Calculated properties

HSE06 gives K6Na6BiSb3 [Cm, monoclinic] (remark: doubtful: it includes the strain energy of another functional's geometry) a ΔH_mix relative to K3Na3Bi2 (P3m1) and K3Na3Sb2 (P3m1) of -0.221 meV atom⁻¹.